First-principles data

- GaAs0.5625Sb0.4375/Al0.75Ga0.25As0.625Sb0.375 on AlAs0.75Sb0.25(001): HSE06+SOC conduction band offset (second layer relative to the first layer) 0.335 eV, valence band offset (first layer relative to the second layer) 0.376 eV, calculated band gap Eg of the first layer 0.796 eV, calculated band gap Eg of the second layer 1.51 eV